First-principles data

The (010) surface of Ca2PdCuAl4 (Amm2) (6.2 Å film) was studied in r2SCAN+SOC (remark: doubtful: it includes the strain energy of another functional's geometry), where its γ_surf equals 1.33 J/m².
Within PBEsol, the barium tin telluride BaSn2Te3 (P-1) (remark: without LO-TO splitting) is found to have a highest optical phonon frequency at Γ of 147 cm-1.
Within HISS, Y3PdIn2Al3 (P-62m) is found to have a DOS near EF (about ±0.2 eV) of 0.234 states/eV per atom.
Within PBEsol, I substituting for Te (site 1 of 3) in Ag2SnTe3 (Fdd2) (1 in 12) is found to have a substitution energy E_sub of 0.06 eV.
Within HSE06, a tin dopant on an indium site (SnIn) in Mg-Ti-Rh-In compound Mg2TiRh4In (P4/mmm) (substitution level 1/4) is found to have a substitution energy E_sub of -0.53 eV.
Within r²SCAN, the W-Pt-Cu-Ag compound WPt3CuAg (I4/mmm) is found to have an E_form of -0.14 eV/atom.
Within PBEsol, the scandium zirconium tantalum oxide ScZrTaO6 (P42nm) is found to have a bulk modulus K of 209 GPa.
the Ag-Ni-Au compound Ag2NiAu (Cmmm) was studied in PBEsol, where its volume equals 15.1 Å^3/atom.
Within r2SCAN+rVV10, a (001) slab of mercury lead bromide HgPb2Br4 (C2/m) (7.2 Å slab) is found to have a γ_surf of 0.26 J/m².
the Mg-La-Ag compound MgLaAg (P-62m) was studied in r²SCAN, where its E_form equals -0.28 eV/atom.
A neutral vacant ruthenium site (VRu) in scandium ruthenium phosphide ScRu2P2 (I4/mmm) (supercell size: 25 atoms, reference: pure elements) was studied in PET-OMat-S (machine-learned potential), where its formation energy equals 1.51 eV.
Within r²SCAN, a (11-20) slab of thallium manganese tin chloride Tl2MnSnCl6 (R-3) (14.8 Å slab) (remark: not the ground state) is found to have a valence band maximum below the vacuum level of 5.79 eV.
Within PBEsol, the neutral chlorine self-interstitial (Cl_i) in cesium calcium manganese chloride CsCaMnCl6 (C2) (supercell size: 27 atoms, reference: pure elements) is found to have a formation energy of -0.67 eV.
Within MACE-MPA-0 (machine-learned potential), Co3Cu (R-3m) (remark: without LO-TO splitting) is found to have a highest optical phonon frequency at Γ of 244 cm-1.
A neutral vacant bismuth site (VBi) in a sheet of nickel bismuth fluoride NiBi2F8 (33-atom supercell) was studied in LDA+U (remark: doubtful), where its valence band maximum below the vacuum level equals 8.53 eV.
Within HSE06, a neutral vacant indium site (VIn) (site 5 of 7) in In7AlP4As4 (Pm) (supercell size: 32 atoms, reference: pure elements) (remark: doubtful: it includes the strain energy of another functional's geometry) is found to have a formation energy of 4.68 eV.